Simulation summary

crystal, case, theory, remark, "core-level Ti 2p3/2 binding energy (from the Fermi level, calibrated to one measured line) [eV]"
bare TiN (100) substrate, "surface Ti atom (bonded to 5 N, and to C of the adsorbate; 0.1 Å above the adsorbate-free surface's top heavy atom) beside intact adsorbed butanal, adsorbed at an areal density of 0.86/nm²", r2SCAN ΔSCF on r2SCAN+rVV10 geometries, "its lab check passed, but had no case like this; its calibration, in a metal, may not carry over", 455.00